Formula  Space group  System  Method  Remark  Result
CoFeO(PO4)  Pnma  -  r2SCAN+U  -  formation energy -2.02 eV per atom
FeAlRh2O6(301) surface  Pmma  -  r2SCAN+U  may be polar  surface energy per unit area 1.60 J/m2
GaSnTaS5  P4/nmm  -  r2SCAN+rVV10  -  formation energy -0.53 eV per atom
Pt4CuSb3  Cmcm  -  r2SCAN+rVV10  -  formation energy -0.35 eV per atom
Ba2SiAs4  I-42d  -  r2SCAN+rVV10  -  volumetric mass density 5.00 g/cm3; decomposition energy ΔEd (compound minus competing phases) -20 meV per atom; atomisation energy per atom 3.99 eV per atom
Ti5NiSn2  I4/mcm  -  PBEsol  -  magnetization M 0.00 μB/atom
Fe5Si3(110) surface  I4/mcm  -  PBEsol  -  work function φ 4.89 eV
WNiCu2  Pmc21  -  r2SCAN  -  volumetric mass density 12.40 g/cm3; decomposition energy ΔEd (compound minus competing phases) 66 meV per atom; atomisation energy per atom 5.06 eV per atom; density of states at the Fermi energy 0.51 per eV per atom
Cr2VTe3  P63/mcm  (11-22) surface  r2SCAN+rVV10  -  surface energy per unit area 0.73 J/m2
Be13Si3B6C2(111) surface  I-43m  -  r2SCAN  may be polar  surface energy per unit area 1.50 J/m2
rhodochrosite (MnCO3)  R-3c  -  r2SCAN+U  -  magnetization M 0.00 μB/atom
AlO(NO3)  P2/c  -  r2SCAN+rVV10  -  calculated Eg 4.08 eV